Task: estimate the PBEsol result for triclinic As2 Cu1 Mg2 O8 in No. 2 (remark: doubtful).
Answer: harmonic average of the effective mass of holes over crystal directions 3.678 m_e

Task: estimate the LDA result for CsNaCdTe2 in I-4m2.
Answer: formation energy -0.82 eV atom⁻¹

Q: What does PBEsol give for orthorhombic C1 Ge3 Si2 Sn2 in No. 38 ([001] axis strained uniaxially by -4.5%)?
A: The lowest zone-center optical phonon frequency (negative if imaginary) is 43.58 cm^-1.

Task: estimate the HSE06 result for tetragonal Ag1 Hf2 Pd3 in No. 99 (+1% [001] uniaxial strain, lateral dimensions fixed).
Answer: lowest zone-center optical phonon frequency (negative if imaginary) 75.71 cm^-1

Q: What does LDA give for In3GaAsPSb2 in Cm (-1.5% biaxial strain in the (001) plane)?
A: The average volume per atom is 27.8 Å³ per atom.

Q: What does r2SCAN give for tetragonal Cl5 Fr2 O1 W1 in No. 107 (external pressure of 4 GPa)?
A: The average volume per atom is 26.0 Å³ per atom.

Q: What does PBEsol give for tetragonal In1 N2 Sc1 in No. 141 (ε_biax = +1.5% in the (001) plane, all other strains zero)?
A: The calculated minimum vertical band gap is 1.689 eV.

Q: What does HISS give for trigonal Al1 Ca1 Ge2 In1 in No. 156?
A: The lowest zone-center optical phonon frequency (negative if imaginary) is 65.89 cm^-1.

Task: estimate the PBEsol+DMFT result for tetragonal Co2 Ge1 Ir1 Si2 in No. 99.
Answer: calculated bandgap energy 0.00 eV

Task: estimate the r2SCAN result for CaCuTeF in P4/nmm (+0.75% biaxial strain in the (001) plane).
Answer: average volume per atom 18.9 Å³ per atom

Task: estimate the r2SCAN result for tetragonal Ag1 Au1 Zr2 in No. 139 (remark: doubtful).
Answer: orientationally averaged unscreened plasma frequency 6.452 eV, intraband plasma frequency ω_p (E ∥ ab) 6.689 eV, directionally averaged resistivity–mean free path product 6.967 10⁻¹⁶ Ω m² and ρλ perpendicular to the c-axis 6.279 10⁻¹⁶ Ω m²

Q: What does HSE12s+SOC give for hexagonal Ag1 N2 Si1 Ti4 in No. 187?
A: The average volume per atom is 12.7 Å³ per atom.